{"formula": "Mo2PtCo5", "sg": "Amm2", "xc": "DFT-PBEsol", "theoretical band gap [eV]": 0.00}
{"formula": "tetragonal Sr2Au4AgSn3", "sg": "P-4m2", "case": "+1% isotropic strain within the (001) plane", "xc": "DFT-HSE06", "theoretical band gap [eV]": 0.00}
{"formula": "triclinic C7H7ClO4", "sg": "P-1", "case": "+1.5% isotropic strain within the (010) plane", "xc": "r2SCAN+D4", "theoretical band gap [eV]": 3.05}
{"formula": "monoclinic BaIn4Sb2", "sg": "C2/m", "case": "[001], [010] shear strain component = +1.5%", "xc": "DFT-PBEsol", "theoretical band gap [eV]": 0.00}
{"formula": "orthorhombic Al2Ga2N2PAs", "sg": "Amm2", "case": "Amm2 ordering, 50% unlike pairs", "xc": "DFT-r2SCAN", "theoretical band gap [eV]": 0.00}
{"formula": "orthorhombic Hf2ZnAl", "sg": "Pmmm", "xc": "HISS+SOC", "theoretical band gap [eV]": 0.00}
{"formula": "Ti4Ag3Au5", "sg": "I4mm", "case": "I4mm order with 30% unlike pairs", "xc": "DFT-PBEsol", "theoretical band gap [eV]": 0.00}
{"formula": "orthorhombic V2Pt3", "sg": "Immm", "case": "at 1.5 GPa", "xc": "BEEF-vdW", "theoretical band gap [eV]": 0.00}
{"formula": "CuGaClBr3", "sg": "P1", "xc": "PBEsol+D3", "theoretical band gap [eV]": 1.82}
{"formula": "monoclinic Ge4Se3Te", "sg": "Pm", "case": "ε_[010] = -1.6%, uniaxial", "xc": "r2SCAN+rVV10", "theoretical band gap [eV]": 0.74}
{"formula": "rhombohedral Mo2W5", "sg": "R-3m", "case": "at the lattice parameters of Ta2W5", "xc": "OFR2", "theoretical band gap [eV]": 0.00}
{"formula": "rhombohedral NbNi4", "sg": "R-3m", "xc": "DFT-HSE06", "remark": "doubtful: the cell isn't fully relaxed", "theoretical band gap [eV]": 0.00}
{"formula": "rhombohedral CdHg3S3Te", "sg": "R3m", "xc": "HSEsol", "theoretical band gap [eV]": 0.39}
{"formula": "rhombohedral PdF3", "sg": "R-3c", "case": "+1.2% isotropic strain within the (10-10) plane", "xc": "DFT-PBEsol", "theoretical band gap [eV]": 0.00}
{"formula": "Nb2CSe2", "sg": "R-3m", "xc": "DFT (LDA)", "theoretical band gap [eV]": 0.00}
{"formula": "Sn3Pb", "sg": "I-42d", "xc": "HSE12+SOC", "theoretical band gap [eV]": 0.00}
{"formula": "Cd3MnTe4", "sg": "R3m", "case": "spins alternating (0001) planes", "xc": "TASK", "theoretical band gap [eV]": 1.91}
{"formula": "tetragonal Fe2ZnAl", "sg": "I4/mmm", "case": "moments aligned ferromagnetically", "xc": "DFT-PBEsol", "theoretical band gap [eV]": 0.00}
{"formula": "orthorhombic LiAgAl2Sn2Se8", "sg": "Imm2", "case": "ε_[001] = +1.5%, uniaxial", "xc": "GW (G0W0@PBEsol)", "theoretical band gap [eV]": 0.60}
{"formula": "trigonal TiCo2IrSi5", "sg": "P3m1", "case": "+1% isotropic strain within the (0001) plane", "xc": "optB88-vdW", "theoretical band gap [eV]": 0.00}
{"formula": "HgZn3S4", "sg": "P3m1", "case": "+2% biaxial strain in the (0001) plane", "xc": "evGW0@r2SCAN", "theoretical band gap [eV]": 2.06}
{"formula": "TiVCr2N4", "sg": "Pmm2", "case": "at 4.5 GPa", "xc": "DFT-HSE06", "remark": "doubtful", "theoretical band gap [eV]": 0.00}
{"formula": "Pb5MgSe3Te3", "sg": "P3m1", "xc": "DFT-r2SCAN", "theoretical band gap [eV]": 0.72}
{"formula": "B-Ta2O5", "sg": "C2/c", "case": "+2.25% strain along the [100] axis, no transverse cell relaxation", "experiment": "unstrained Ta2O5 (phase not stated): band gap = 4.0 eV (approximate)", "xc": "TM", "theoretical band gap [eV]": 3.12}
{"formula": "monoclinic Cd5Zn3S7Te", "sg": "Cm", "xc": "TASK", "theoretical band gap [eV]": 2.49}
{"formula": "rhombohedral Mg2GaVO6", "sg": "R3", "case": "at the lattice parameters of Mg2InVO6", "xc": "GW (G0W0@HSE06)", "theoretical band gap [eV]": 4.30}
{"formula": "NiAgPd3Al", "sg": "P-6m2", "xc": "DFT-r2SCAN", "theoretical band gap [eV]": 0.00}
{"formula": "tetragonal Y2CoNi4Si3", "sg": "P-4m2", "case": "at 6 GPa", "xc": "DFT (LDA)", "theoretical band gap [eV]": 0.00}
{"formula": "zircon-type GdVO4", "case": "ε_[110] = +0.5%, uniaxial", "xc": "DFT-HSE06", "theoretical band gap [eV]": 4.44}
{"formula": "tetragonal Zr4Al", "sg": "I4/mmm", "xc": "DFT-r2SCAN", "theoretical band gap [eV]": 0.00}
{"formula": "monoclinic C13H11Br2N2Sb", "sg": "Cm", "xc": "GW (G0W0@r2SCAN)", "theoretical band gap [eV]": 4.22}
{"formula": "tetragonal Na2ZnSiSe4", "sg": "I-4", "case": "at 4 GPa", "xc": "DFT-HSE06", "theoretical band gap [eV]": 3.32}